First-principles data

DFT (r2SCAN) gives SrPdGa6 [P4/mmm] an unscreened Drude plasma energy of 5.81 eV, a lowest bare plasma energy over all polarisations of 3.74 eV, an energy of the lowest plasmon mode of 13.44 eV, a negative of the ratio of the real to the imaginary part of the permittivity at 633 nm of 0.21, a fraction of incident sunlight absorbed by an opaque specimen of 34 % and a daylight transmission at 10 nm thickness of 22 %.
DFT (r2SCAN) predicts that SrAu2ZnGe [Imm2] has an unscreened Drude plasma energy of 4.95 eV, a lowest bare plasma energy over all polarisations of 4.25 eV, an energy of the lowest plasmon mode of 11.45 eV, a fraction of incident sunlight absorbed by an opaque specimen of 41 %, a daylight transmission at 10 nm thickness of 19 % and a hyperbolic spectral bandwidth Δ(ħω) of 0.00 eV.
DFT (r2SCAN) gives FeSi2 (iron disilicide) [C2/m] an unscreened Drude plasma energy of 1.81 eV, a lowest bare plasma energy over all polarisations of 1.24 eV, an energy of the lowest plasmon mode of 21.63 eV, a fraction of incident sunlight absorbed by an opaque specimen of 56 %, a daylight transmission at 10 nm thickness of 22 % and a hyperbolic spectral bandwidth Δ(ħω) of 0.00 eV.
DFT (r2SCAN) gives La2Cu4Zn3Ga [P-4m2] an unscreened Drude plasma energy of 3.85 eV, a lowest bare plasma energy over all polarisations of 3.15 eV, an energy of the lowest plasmon mode of 12.33 eV, a negative of the ratio of the real to the imaginary part of the permittivity at 633 nm of 0.82, a fraction of incident sunlight absorbed by an opaque specimen of 31 % and a daylight transmission at 10 nm thickness of 31 %.